DFT results

amorphous InGaZnO4 with a low mass density of 5.53 g cm⁻³, Zn atom (neighbours O at 1.89 and 1.98 Å; H at 1.69 and 1.73 Å; nearest metal Zn at 2.95 Å; 1.69 Å from the defect) at an O vacancy holding two H (charge 0; as two H on metals; the missing O was bonded to 1 Ga and 2 Zn; nearest metals Zn at 1.7 Å, Ga at 2.2 Å, Zn at 2.6 Å, Zn at 3.3 Å and Ga at 3.7 Å) / r²SCAN (remark: not checked against measurements; a learned potential made the glass; includes a lasting rearrangement of the glass; with the core hole its sign may differ) / ΔE_B(Zn 1s, initial state) with respect to the pristine-film Zn average: 0.53 eV / Zn 1s binding energy shift without final-state effects, relative to the same atom in the absence of the defect: 0.45 eV